DFT results

Q: What does HSE06 give for LiAgPdI6 [C2]?
A: The computed energy gap is 0.3 eV.

Task: estimate the r²SCANh result for Ba2InTaO6 [Fm-3m].
Answer: ΔHf -3.0 eV/atom

Q: What does r²SCAN+U+rVV10 give for CoCrI4 [P21212]?
A: The computed minimum vertical gap between the valence and conduction bands is 1.29 eV.

Q: What does r²SCAN+U give for CsNiF4 [Pmma]?
A: The ΔHf is -2.3 eV/atom.

Task: estimate the r2SCAN result for TiVIn2 [P4/mmm] (no spin).
Answer: volume per atom 18 Å³/atom

Q: What does r2SCAN give for VFeNi2 [P4/mmm]?
A: The magnetic moment is 0.2 μB per atom.

Task: estimate the r²SCAN+U result for ferric fluoride (FeF3) [P6/mmm].
Answer: ΔHf -2.6 eV/atom
In the lab, FeF3 (R-3c) shows a formation enthalpy of -1042 kJ/mol (298 K).

Q: What does r2SCAN give for Sr2Sc6O3 [I4/mmm]?
A: The ΔHf is -1.3 eV/atom.